First-principles data

Ir₂SnPb₃ (Pn3̄m), applied [001]–[110] shear of +4.5% | optB88-vdW | shearing stress 0.734 GPa
Pt2NiGa (P4/mmm), +4.5% shear strain between [001] and [100] | HSE12s (remark: doubtful) | shearing stress 4.255 GPa
InSbF6 (C2/m), +0.75% shear strain between [100] and [010] | r²SCAN | shearing stress 0.052 GPa